crystal	symmetry	theory	arithmetic mean of the Voigt and Reuss shear moduli [GPa]	Hill-averaged Young's modulus [GPa]	C11 [GPa]	C12 [GPa]	C13 [GPa]	C33 [GPa]
GaIn2O6Sc	R3, No. 146	MACE-MPA-0 (machine-learned potential)	70.48	184.9	284.6	138.3	102.7	233.2
HfNi6Zr	P-6m2, No. 187	PET-OMat-S (machine-learned potential)	73.85	194.6	278.2	127.4	120.3	308.6